[r2SCAN meta-GGA] intermetallic CrRh4IrGa2 [No. 123]: highest spin moment in any atom-centred sphere = 2.50 μ_B
[r2SCAN meta-GGA] iron niobium germanide (Fe2NbGe) [No. 225]: highest spin moment in any atom-centred sphere = 1.80 μ_B
[r2SCAN meta-GGA] intermetallic VAu [No. 12]: highest spin moment in any atom-centred sphere = 1.34 μ_B
[r2SCAN meta-GGA] intermetallic Zr2V2FeCo [No. 38]: highest spin moment in any atom-centred sphere = 2.37 μ_B, energy of the lowest competing magnetic order relative to the lowest altermagnetic order = -57 meV per magnetic atom
[r2SCAN+rVV10] AgGeF6 [No. 12]: highest spin moment in any atom-centred sphere = 0.62 μ_B
[r2SCAN meta-GGA] GdVO4 [I41/a]: highest spin moment in any atom-centred sphere = 6.89 μ_B
[r2SCAN meta-GGA] scandium manganese silicide (ScMn4Si2) [No. 136]: highest spin moment in any atom-centred sphere = 3.02 μ_B, splitting between spin-up and spin-down bands averaged over the top 1 eV of filled states = 0.056 eV, avg. spin splitting (CBM to CBM + 1 eV) = 0.077 eV, largest transport spin polarization = 38 %, energy of the lowest competing magnetic order relative to the lowest altermagnetic order = 6.7 meV per magnetic atom
[r2SCAN+U] Sr6Ti3MoO14 [Pmm2]: highest spin moment in any atom-centred sphere = 0.99 μ_B
[r2SCAN meta-GGA] Mn2AsP [No. 59]: highest spin moment in any atom-centred sphere = 3.42 μ_B, energy of the lowest competing magnetic order relative to the lowest altermagnetic order = -98 meV per magnetic atom
[r2SCAN meta-GGA] vanadium gallium germanide (V2GaGe2) [No. 64]: highest spin moment in any atom-centred sphere = 0.59 μ_B
[r2SCAN meta-GGA] intermetallic Y2Sc [No. 12]: highest spin moment in any atom-centred sphere = 0.30 μ_B
[r2SCAN meta-GGA] intermetallic LaNiRh4Sn2 [No. 166]: highest spin moment in any atom-centred sphere = 0.88 μ_B
[r2SCAN meta-GGA] intermetallic TaMnAl [No. 74]: highest spin moment in any atom-centred sphere = 2.92 μ_B, energy of the lowest competing magnetic order relative to the lowest altermagnetic order = -4.1 meV per magnetic atom
[r2SCAN meta-GGA] lanthanum cobalt germanide (La3CoGe3) [No. 12]: highest spin moment in any atom-centred sphere = 1.59 μ_B
[r2SCAN meta-GGA] Mn6AlP4 [P-6m2]: highest spin moment in any atom-centred sphere = 2.82 μ_B
[r2SCAN meta-GGA] YFe2B2C [I4/mmm]: highest spin moment in any atom-centred sphere = 2.37 μ_B